compound, case, method, remark, result
an In vacancy near the interface of Al2O3 on cation-terminated In0.5Ga0.5As(001), "3.3 Å into the In0.5Ga0.5As from interface 2, the lower cation-terminated (001) face of In0.5Ga0.5As against Al2O3, at a site bonded to 4 As", HSE, one site in one model; the defect moves or rebonds away from this site, "net magnetic moment (spin only) in charge state 0 1 Bohr magnetons; R_min(As-As) across the vacancy (charge 0) 3.83 Å; maximum on-site spin moment from Hirshfeld partitioning, on As, charge state 0 0.63 Bohr magnetons"
interstitial O near the a-HfO2/a-InGaZn4O7 interface, "position 0.3 Å into a-HfO2 from interface 2, 1 O nearest neighbours at charge +2, 1 Hf + 1 In + 1 Zn nearest neighbours at charge -2", HSE, one site in one model; the defect moves or rebonds away from this site, "net magnetic moment (spin only) in charge state 0 0.00 Bohr magnetons; minimum bond length at the O atom (O–Zn bond), charge state 0 2.025 Å; partial charge of the oxygen atom from intrinsic atomic orbitals, charge state 0 -0.96 e"
substitutional N on an O site near the amorphous Al2O3/amorphous InGaZnO4 interface, "site with 2 Ga, 1 In and 1 Zn neighbors in amorphous InGaZnO4, 6.6 Å away from interface 2", HSE, one site in one model; its depth differs with its charge, "net magnetic moment (spin only) in charge state +2 1 Bohr magnetons; minimum bond length at the N atom (N–O bond), charge state +2 1.342 Å; partial charge of the nitrogen atom from intrinsic atomic orbitals, charge state +2 -0.36 e; maximum on-site spin moment from Hirshfeld partitioning, on N, charge state +2 0.60 Bohr magnetons"
an In vacancy near the interface of HfO2 on In-terminated InAs(001), "1.0 Å into the InAs from interface 2, the lower cation-terminated (001) face of InAs against HfO2, at a site bonded to 2 As + 2 O", HSE, one site in one model; the defect moves or rebonds away from this site, net magnetic moment (spin only) in charge state +1 0.00 Bohr magnetons; min. O-As distance across vacancy (charge state +1) 1.77 Å
"O vacancy near the interface of a Hf0.5Zr0.5O2 and SiO2 bilayer on Si(001), Hf0.5Zr0.5O2 outermost", "4.6 Å into the amorphous Hf0.5Zr0.5O2 from interface 2, the first interface of SiO2 with Hf0.5Zr0.5O2, at a site bonded to 2 Hf + 1 Zr", HSE, one site in one model, net magnetic moment (spin only) in charge state +2 0.00 Bohr magnetons; min. Zr-Hf distance across vacancy (charge state +2) 3.76 Å
a Si dangling bond (backed by three Si) with added H near the interface of HfSiO4 on Si(001), "0.7 Å into the Si from interface 1, the upper (001) face of Si against HfSiO4", HSE, one site in one model, net magnetic moment (spin only) in charge state 0 0.00 Bohr magnetons
substitutional N on an O site with added H near the amorphous SiO2/amorphous InGaZnO4 interface, 3.0 Å into the a-InGaZnO4 from interface 1, HSE, one site in one model; the passivant doesn't stay bonded at the defect; its depth differs with its charge, "net magnetic moment (spin only) in charge state +3 1 Bohr magnetons; maximum on-site spin moment from Hirshfeld partitioning, on N, charge state +3 0.63 Bohr magnetons"
substitutional Fe on an Ga site near the amorphous Al2O3/amorphous InGa3Zn2O8 interface, "0.4 Å from interface 1 in a-InGa3Zn2O8, coordinated by 4 O", HSE, one site in one model, "net magnetic moment (spin only) in charge state -1 4 Bohr magnetons; minimum bond length at the Fe atom (Fe–O bond), charge state -1 1.991 Å; partial charge of the iron atom from intrinsic atomic orbitals, charge state -1 1.37 e; maximum on-site spin moment from Hirshfeld partitioning, on Fe, charge state -1 3.67 Bohr magnetons"
interstitial O near the interface of amorphous Al2O3 on amorphous In3GaZn2O8, "1.3 Å into the amorphous Al2O3 from interface 1, bonded to 2 O at charge +2, bonded to 3 Al at charge -2", HSE, one site in one model, "net magnetic moment (spin only) in charge state 0 0.00 Bohr magnetons; nearest-neighbor distance of the O atom, to O, charge state 0 1.490 Å; partial charge of the oxygen atom from intrinsic atomic orbitals, charge state 0 -0.46 e"
single bromine atom on a pristine suspended single-layer 1H-MoS2 membrane, at the maximum of the minimum-energy path through the sheet, HSE06-D3(BJ) on r2SCAN+rVV10 geometries, bonds of the sheet break open; new bonds form within the sheet; the top may be in a higher spin state, "total m_spin 1 Bohr magnetons; largest antiparallel local magnetic moment (magnitude, within the PAW sphere) 0.61 Bohr magnetons; magnitude of the largest atomic moment in its PAW sphere 0.62 Bohr magnetons; calculated E_g at Γ (81-atom periodic sheet) 0.80 eV"
O vacancy with added F near the interface of SiO2 on the polar faces of 4H-SiC (model 3), "0.8 Å into the a-SiO2 from interface 1, (0001) Si face of 4H-SiC in contact with SiO2", HSE, one site in one model; the passivant doesn't stay bonded at the defect, "net magnetic moment (spin only) in charge state 0 1 Bohr magnetons; minimum bond length at the F atom (F–Si bond), charge state 0 1.602 Å; partial charge of the fluorine atom from intrinsic atomic orbitals, charge state 0 -0.52 e; maximum on-site spin moment from Hirshfeld partitioning, on C, charge state 0 0.63 Bohr magnetons"
single O vacancy in the near-interface region of an amorphous SiO2/(-201)-oriented β-Ga2O3 structure, "1.2 Å into the β-Ga2O3 from interface 2, at a site bonded to 3 Ga + 1 Si", HSE, one site in one model, "net magnetic moment (spin only) in charge state +1 1 Bohr magnetons; R_min(Ga-Ga) across the vacancy (charge +1) 3.25 Å; maximum on-site spin moment from Hirshfeld partitioning, on Si, charge state +1 0.52 Bohr magnetons"
V_N near the HfO2/GaN(0001) interface, "1.5 Å inside GaN from its Ga-polar (0001) interface with HfO2 (interface 1), bonded to 4 Ga", HSE, one site in one model, net magnetic moment (spin only) in charge state -1 0.00 Bohr magnetons; R_min(Ga-Ga) across the vacancy (charge -1) 2.72 Å
an extra Ir atom in amorphous SiOₓ with x = 1.75, "charge 0, mean over cells' lowest sites", r²SCAN, the glass is a bond-switching model, N↑ − N↓ 1 Bohr magnetons
oxygen vacancy (V_O) close to the interface between amorphous Y2O3 and amorphous SiO2, "3.7 Å from interface 1 in a-Y2O3, coordinated by 3 Y", HSE, one site in one model, "net magnetic moment (spin only) in charge state +1 1 Bohr magnetons; R_min(Y-Y) across the vacancy (charge +1) 3.78 Å; maximum on-site spin moment from Hirshfeld partitioning, on Y, charge state +1 0.23 Bohr magnetons"
one H2O molecule on free-standing graphene with a trivacancy, physisorbed, rev-vdW-DF2 on r2SCAN+rVV10 geometries, the molecule can also react with the sheet, total m_spin 1 Bohr magnetons
Al vacancy in the near-interface region of SiO2 on polar-face Al0.25Ga0.75N, "3.9 Å inside Al0.25Ga0.75N from its N-polar (000-1) interface with SiO2 (interface 2), bonded to 4 N", HSE, one site in one model, net magnetic moment (spin only) in charge state -3 0.00 Bohr magnetons; R_min(N-N) across the vacancy (charge -3) 3.53 Å
a P vacancy with added F near the interface of pseudomorphic In0.5Ga0.5As on InP(001), 2.3 Å into the InP from interface 1, HSE, one site in one model, "net magnetic moment (spin only) in charge state +2 0.00 Bohr magnetons; minimum bond length at the F atom (F–In bond), charge state +2 2.242 Å; partial charge of the fluorine atom from intrinsic atomic orbitals, charge state +2 -0.56 e"
V_O near the orthorhombic Hf0.5Zr0.5O2(100)/amorphous Al2O3 interface, "3.3 Å from interface 1 on the o-Hf0.5Zr0.5O2 side, site with 1 Hf and 2 Zr neighbours", HSE, one site in one model, net magnetic moment (spin only) in charge state -2 0.00 Bohr magnetons; min. Zr-Hf distance across vacancy (charge state -2) 2.98 Å
an O vacancy with added H near the interface of amorphous HfO2 on amorphous SiO2, 5.5 Å into the amorphous SiO2 from interface 1, HSE, one site in one model, "net magnetic moment (spin only) in charge state +1 0.00 Bohr magnetons; minimum bond length at the H atom (H–Si bond), charge state +1 1.449 Å; partial charge of the hydrogen atom from intrinsic atomic orbitals, charge state +1 -0.13 e"
O vacancy with added N near the interface of Al2O3 on the (0001) face of 4H-SiC, "0.8 Å into the a-Al2O3 from interface 1, (0001) Si face of 4H-SiC in contact with Al2O3", HSE, one site in one model, "net magnetic moment (spin only) in charge state +1 0.00 Bohr magnetons; minimum bond length at the N atom (N–C bond), charge state +1 1.645 Å; partial charge of the nitrogen atom from intrinsic atomic orbitals, charge state +1 -0.80 e"
Si vacancy with added H near the interface of SiO2 on Si0.75Ge0.25(001) strained to Si, "d_int = 0.9 Å (in Si0.75Ge0.25, from interface #1)", HSE, one site in one model; the passivant doesn't stay bonded at the defect; the defect moves or rebonds away from this site, "net magnetic moment (spin only) in charge state 0 1 Bohr magnetons; minimum bond length at the H atom (H–Si bond), charge state 0 1.486 Å; partial charge of the hydrogen atom from intrinsic atomic orbitals, charge state 0 -0.09 e; maximum on-site spin moment from Hirshfeld partitioning, on Si, charge state 0 0.50 Bohr magnetons"
V_N+H near the h-BN/1L-MoS2 interface, 1.8 Å into the h-BN from interface 1, HSE06+D3(BJ), one site in one model; its depth differs with its charge, "net magnetic moment (spin only) in charge state +1 1 Bohr magnetons; minimum bond length at the H atom (H–B bond), charge state +1 1.224 Å; partial charge of the hydrogen atom from intrinsic atomic orbitals, charge state +1 0.03 e; maximum on-site spin moment from Hirshfeld partitioning, on B, charge state +1 0.27 Bohr magnetons"
a P vacancy near the interface of Al2O3 on In-terminated InP(001), "7.9 Å into the InP from interface 2, the lower cation-terminated (001) face of InP against Al2O3, at a site bonded to 4 In", HSE, one site in one model, net magnetic moment (spin only) in charge state +1 0.00 Bohr magnetons; R_min(In-In) across the vacancy (charge +1) 3.25 Å